* M'-gadolinium tantalate, +2% (001) biaxial strain: HSE06 hybrid DFT highest spin moment of any atom 6.939 μ_B, elastic strain energy 7.614 meV/atom, average in-plane stress (σxx + σyy)/2 (tensile > 0) 4.635 GPa
* Cd2Mn5Te7 (space group R3m, no. 160), fixed Cd2Zn5Te7 cell: HSE06 hybrid DFT highest spin moment of any atom 4.646 μ_B
* MnHfF6 (space group R-3), on the lattice of MnTiF6: MVS highest spin moment of any atom 4.642 μ_B
* CsOsF6 (space group R-3), -3% uniaxial strain along [1-100]: PBEsol+SOC highest spin moment of any atom 2.025 μ_B, magnitude of the largest atomic orbital magnetic moment 0.146 μ_B
* NiCd3O4 (space group Pmmm, no. 47): AM05 highest spin moment of any atom 1.395 μ_B
* InMnGaF6 (space group P312), -1.5% biaxial strain in the (0001) plane: r²SCAN+rVV10 highest spin moment of any atom 4.416 μ_B, elastic strain energy 1.949 meV/atom, average in-plane stress (σxx + σyy)/2 (tensile > 0) -1.284 GPa
* La6IrO12 (space group R-3, no. 148), +0.8% [0001] uniaxial strain: AM05 highest spin moment of any atom 1.523 μ_B
* Na2LiMoF6 (space group Fm-3m, no. 225): MS0 highest spin moment of any atom 2.552 μ_B